DFT results

1. InGaZnO₄ quenched into the amorphous state at 270 K ps⁻¹, In atom (bonded to 6 O; 2.59 Å from the defect) at interstitial H (charge -1; as a hydroxyl; nearest metals In at 2.6 Å, In at 2.7 Å, Ga at 2.8 Å, In at 2.8 Å and In at 3.0 Å): HSE06 on r²SCAN geometries (remark: such values missed their lab check, which had only other elements; a learned potential made the glass; metals trap two of the electrons, and in HSE06 such forms are almost never as stable as charge +1; includes a lasting rearrangement of the glass) ¹¹⁵In NQCC (C_Q) -194 MHz